DFT results

[ωB97X-D3(BJ)] reaction of CrO2Cl2 with CH3OH to form CrO2(CH3O)Cl and HCl in the gas phase: new Cr–O bond length in the first product = 1.71 angstrom, Mayer bond order of the first product's new chromium–oxygen bond = 1.05, net atomic charge of Cr in the first product by Hirshfeld partitioning = 0.75 e, r_H–Cl (new bond in product 2) = 1.28 angstrom, MBO(H–Cl) for the new bond in the second product = 0.99